First-principles data

When TiB [Pnma] is calculated with r2SCAN+rVV10//rev-vdW-DF2 (remark: not checked against measurements), the free energy of formation at 200 °C from harmonic phonons is -0.905 eV/atom, the free energy of formation at 300 °C from harmonic phonons is -0.901 eV/atom and the free energy of formation at 400 °C from harmonic phonons is -0.897 eV/atom.

We ran HISS on interstitial Ni in wurtzite GaN [P63mc] (net spin 2 μB at charge +2 and 1 μB at charge +1) (remark: this method missed its lab check) and found that its (2+/+) CTL above the VBM is 1.51 eV and its (2+/+) CTL below the CBM is 2.55 eV.

We ran transition-state theory on r2SCAN+rVV10 on one Kr atom in amorphous sp² network of BN (at the migration bottleneck of one model cell, inside a ring containing 7 B and 7 N, centre 0.92 Å from the nearest atom of the guest-free glass, minimum guest–host distance 1.93 Å (Kr–B)) (remark: not checked against measurements; the glass is a bond-switching model; bonds of the glass change; uncertain by an order of magnitude or more; a real film may be far more permeable) and found that its log10 of that cell's dilute-gas permeability in mol/(m s Pa) at 25 °C is -124.1, its log10 of that cell's dilute-gas permeability in mol/(m s Pa) at 200 °C is -83.7 and its log10 of that cell's dilute-gas permeability in mol/(m s Pa) at 400 °C is -63.2.

When decomposition of adsorbed CCCC to adsorbed CCC and adsorbed atomic carbon on Al/Sc-terminated Al3Sc(111) is calculated with rev-vdW-DF2 (remark: this method missed its lab check), the activation energy (Ea) relative to the adsorbed reactant state is 1.40 eV.